First-principles data

HSE06 hybrid DFT gives W on Sn's site in Zn2SnO4 (P4122) an emission width at 300 K (hole capture at charge +1) of 0.68 eV.
HSE06 hybrid DFT gives Ba at the Al position (BaAl) in monoclinic Al₇BN₈ (Cm, no. 8) (ordered compound, not a random alloy, Wyckoff site 4b, 4 × N at d_avg = 1.90 Å) (remark: a lower state may be missing; not checked against measurements) an emission width at 300 K (electron capture at charge 0) of 0.60 eV.